DFT results

| compound | space group | system | theory | VBM depth below vacuum [eV] |
|---|---|---|---|---|
| trigonal Al1 Ge1 P1(10-11) surface | P3m1 | Ge termination above Al, from the bulk band edges | r2SCAN | 4.99 |